[Boltzmann equation in the hybrid HSE06] CuGeAsSe [Pmn2_1], temperature: 300: phonon ⟨Γ/ω⟩ at 300 K (HSE06, BTE) = 1.78 %, off-diagonal share of the lattice thermal conductivity at 300 K in an HSE06 BTE calculation = 1.24 %
[perturbation theory (r²SCAN)] ScSI [Pmmn]: electronic relative permittivity εel provided to AMSET = 5.7